First-principles data

| Formula | Space group | Case | Theory | Remark | Result | experimental value |
|---|---|---|---|---|---|---|
| 2H-CuAlO2 | P63/mmc | - | hybrid DFT (HSE06) | - | calculated direct band gap 4.111 eV | - |
| Ba2InO4 | I4/mmm | - | SevenNet-0 (machine-learned potential) | - | B_0 84 GPa | - |
| Ba2ZnAsSb | P21/m | - | HLE17 | - | hole effective mass (harmonic mean over directions) 0.264 m0 | - |
| Ba2Zn3Ag | R-3m | - | SevenNet-l3i5 (machine-learned potential) | - | VRH shear modulus G 10.39 GPa; polycrystalline Young's modulus (Hill) 28.19 GPa; elastic modulus C11 44.92 GPa; elastic modulus C12 27.97 GPa; elastic modulus C13 26.92 GPa; elastic modulus C33 42.50 GPa | - |
| Ga2Al2PAs3 | Fmm2 | +1.5% biaxial strain in the (001) plane, other dimensions held | r2SCAN+D4 | - | static dielectric constant κ 12 | - |
| TaTi2AlB | P4/mmm | - | RPA@r2SCAN | - | formation energy from the elements -0.3 eV/atom | - |
| SiC | Pnnm | at 9 GPa | r2SCAN50 | - | calculated direct band gap 5.366 eV | SiC (3C, F-43m) at ambient pressure: smallest direct gap 5.8 eV (X5v-X1c critical point transition, assigned with band calculation, reflectivity) |
| zinc-blende ZnS | F-43m | - | GW (G₀W₀@r2SCAN) | - | calculated direct band gap 3.598 eV | band gap 3.6 eV (sphalerite) |
| CuSn2GaO4 | C2/m | +3% uniaxial strain along [001] | DFT (r2SCAN) | - | calculated band gap 1.3 eV | - |
| Pd | Fm-3m | +1.6% uniaxial strain along [111], other dimensions held | hybrid DFT (HSE06) | - | calculated band gap 0.0 eV | unstrained Pd (Fm-3m): band gap 0 eV (a metal, no gap) |
| MgZrIrGa | F-43m | - | DFT-PBEsol | doubtful | mean high-frequency relative permittivity 19.87; mean phonon thermal conductivity κ_ph at a temperature of 300 K 6.398 W/(m K); orientation-averaged phonon thermal conductivity at 300 K for isotopically pure material 6.479 W/(m K); directionally averaged long-wavelength refractive index 4.457 | - |
| BaLa2SnO6 | R3 | -3% uniaxial strain along [0001] | DFT-PBEsol | - | lowest zone-centre optic mode frequency (negative when imaginary) 89.48 cm-1; mean high-frequency relative permittivity 4.473; directionally averaged long-wavelength refractive index 2.115; linear birefringence (e-ray index minus o-ray index) -0.084 | - |
| RbH2I | Pmmn | - | HSE06+BSE | - | binding energy of the lowest zero-momentum exciton 1.146 eV; optical gap (lowest bright exciton) 4.128 eV; real part of the complex refractive index at 589 nm with excitonic effects 1.785 | - |
| LuP2O4Cl | P4/mmm | - | DFT-PBEsol | - | lowest zone-centre optic mode frequency (negative when imaginary) -428.0 cm-1 | - |
| In2AlP2As | I-4m2 | +1.6% biaxial strain in the (001) plane | GFN1-xTB (tight binding) | - | lowest zone-centre optic mode frequency (negative when imaginary) 34.22 cm-1 | - |
| MgZnSe2 | Pmn21 | - | HLE17 | - | average electron effective mass 0.23 m0 | - |
| ZrTaRh2 | P4/mmm | - | hybrid DFT (HSE06) | - | elastic modulus C44 53.60 GPa | - |
| half-Heusler NaZnSb | F-43m | - | hybrid DFT (HSE06) | - | calculated band gap 0.7 eV | - |
| SrNiCuSi | R3m | on the lattice of SrNiCuGa | r2SCAN-L | - | calculated band gap 0.0 eV | - |
| TiNi4Al5 | P4/mmm | - | hybrid DFT (HSE06) | - | formation energy from the elements -0.7 eV/atom | - |
| Ca3AuN | Pm-3m | - | hybrid DFT (HSE06) | - | formation energy from the elements -0.7 eV/atom | - |
| NaBaSF | P4/nmm | +2.4% uniaxial strain along [001] | PBEsol+D3(BJ) | - | energy difference ΔE with respect to the unstrained lattice 1.735 meV per atom; σ_uniaxial (tensile > 0) 1.104 GPa | - |
| Al3NP2 | P3m1 | - | DFT (r2SCAN) | - | lowest zone-centre optic mode frequency (negative when imaginary) 99.87 cm-1 | - |
| RuNiCu | P3m1 | - | hybrid DFT (HSE06) | - | DOS near E_F (about ±0.2 eV) 0.701 states/eV per atom; mean magnitude of the group velocity on the Fermi surface 5.026 10⁵ m/s | - |
| HgZnS2 | P3m1 | - | DFT (r2SCAN) | without LO-TO splitting | top zone-centre optical mode 335 cm-1 | - |
| Sr2Cu2MgO2Se2 | I4/mmm | - | DFT (r2SCAN) | - | average electron effective mass 0.23 m0 | - |
| gamma-CsPbI3 | Pnma | -0.5% biaxial strain in the (001) plane | hybrid DFT (HSE06) | - | longest Cs–neighbour distance in the first coordination sphere 4.398 Å; out-of-plane strain normal to (001) 0.399 % | - |
| Ca2IrH5 | I4mm | - | DFT (LDA) | - | average volume per atom 11 A^3/atom | - |
| Fr2ZnH4 | I4/mmm | - | SOGGA | - | elastic modulus C33 26.94 GPa; elastic modulus C44 10.25 GPa; Poisson's ratio (Voigt–Reuss–Hill average) 0.168; longitudinal sound speed in the polycrystalline material 2.326 km/s; S-wave velocity of the polycrystalline material 1.470 km/s; θ_D from the mean sound velocity 184.3 K | - |
| Ga3SeS2 | P-1 | - | rVV10 | doubtful: it relaxed to a cell whose proportions differ from the given one's by over 8% | formation energy from the elements -0.7 eV/atom | - |
| Sr2LaHfO6 | C2/m | - | HSEsol | doubtful: a missing or small moment may come from starting with too little spin, or none | calculated band gap 0.0 eV | - |
| B2PSb | R3m | - | hybrid DFT (HSE06) | - | calculated direct band gap 1.766 eV | - |